Computed values

PtAu₂ in P-3m1, point defect Cᵢ×, periodic cell with 27 atoms
functional: GGA-PBEsol
maximum host-atom displacement: 0.127 angstrom

MgMnSi in P4/nmm, (100) surface, 7.6 Å film
functional: HSEsol
near-Fermi-level density of states (DOS, window half-width ≈ 0.2 eV): 0.359 states/eV per atom
spin polarization near E_F: -12.71 %

AsP₃ in Pm, 2D form, number of layers: 4
functional: r2SCAN+D3(BJ)
remark: doubtful
workfunction: 4.22 eV

Zr₃GeO in Cmcm
functional: r²SCAN
average volume per atom: 16.8 Å^3/atom